1. CoPdNi2 [R3m], (11-20)-oriented surface, d_slab = 6.4 Å: r²SCAN net magnetic moment μ 0.95 μ_B/atom
2. V5Sn [Cmmm]: PBEsol D(E) averaged from about 0.4 eV below to about 0.4 eV above EF 0.965 states/eV per atom